DFT results

- In₂Al₂NAs₃ [Pmm2]: r2SCAN meta-GGA electronic density of states near the Fermi level (within about 0.4 eV) 0.050 states/eV per atom
- SrPt₂In₂ [P2₁/m]: vdW-DF-cx electronic density of states near the Fermi level (within about 0.4 eV) 0.471 states/eV per atom
- BaAuZn₂Si [I4mm], In on the Zn site, substitution level 1/10: HSE06 hybrid DFT electronic density of states near the Fermi level (within about 0.4 eV) 0.314 states/eV per atom
- SrPdP [Amm2]: DFT-LDA electronic density of states near the Fermi level (within about 0.4 eV) 0.494 states/eV per atom
- Ti₂TaCrN₃ [C2/m]: SCAN+rVV10 electronic density of states near the Fermi level (within about 0.4 eV) 0.450 states/eV per atom, spin polarisation near the Fermi level -0.04 %, largest on-site spin moment 2.185 Bohr magnetons
- CoNi₂Sn₄ [R3̄m]: GGA-PBEsol electronic density of states near the Fermi level (within about 0.4 eV) 0.567 states/eV per atom
- Zr₂PS₂ [R3̄m], I on the S site, substitution level 1/14: r2SCAN+SOC electronic density of states near the Fermi level (within about 0.4 eV) 0.322 states/eV per atom
- gamma2-Mn₅Al₈ [R3m]: MS-B86bl electronic density of states near the Fermi level (within about 0.4 eV) 0.561 states/eV per atom, spin polarisation near the Fermi level -21.12 %, largest on-site spin moment 3.205 Bohr magnetons
- Mg₂RhAu₄ [I4/mmm], neutral Rh-on-Au antisite defect, 28-site supercell: DFT-LDA electronic density of states near the Fermi level (within about 0.4 eV) 0.486 states/eV per atom
- HfTa₅N₆ [P3̄m1], C on the N site (site 3 of 3), substitution level 1/24: r2SCAN meta-GGA electronic density of states near the Fermi level (within about 0.4 eV) 0.305 states/eV per atom
- Pt₆GaGe [I4̄2m]: TM electronic density of states near the Fermi level (within about 0.4 eV) 0.487 states/eV per atom
- LaAu₂Ge₂ [I4/mmm], Cu on the Au site, substitution level 1/10: GGA-PBEsol electronic density of states near the Fermi level (within about 0.4 eV) 0.287 states/eV per atom
- Sn₂Si₅C₆Ge [Cm], Ga on the Si site (site 2 of 5), 20% Ga-doped: HSE06 hybrid DFT electronic density of states near the Fermi level (within about 0.4 eV) 0.128 states/eV per atom
- Sc₅Co₂Ag [Fmmm]: DFT-LDA electronic density of states near the Fermi level (within about 0.4 eV) 1.045 states/eV per atom
- TaWCr₂ [Fm3̄m], neutral vacant Ta site, 32-site supercell: BEEF-vdW electronic density of states near the Fermi level (within about 0.4 eV) 0.871 states/eV per atom
- MnFeCo₃Ni₂Pd [P1̄]: HSE06 hybrid DFT electronic density of states near the Fermi level (within about 0.4 eV) 0.233 states/eV per atom, spin polarisation near the Fermi level -15.33 %, largest on-site spin moment 3.906 Bohr magnetons